When Au4AlGa3Te8 [P1] is calculated with HSE06, the calculated min. direct gap is 1.828 eV.
We ran HSE06 on Na2AlH5 [P4/mmm, No. 123] and found that its calculated min. direct gap is 3.273 eV and its directionally averaged hole effective mass (harmonic mean) is 0.895 m₀.
We ran HSE06+D3 on In5Ga3Se7S [P3m1] (+2.4% biaxial strain in the (0001) plane, other dimensions held) and found that its calculated min. direct gap is 0.954 eV, its ΔE vs. the undeformed cell is 8.728 meV/atom and its ⟨σ∥⟩ (tension positive) is 2.111 GPa.
We ran GLLB-SC on Sr2TaNbN2O4 [P4cc, No. 103] and found that its calculated min. direct gap is 3.277 eV.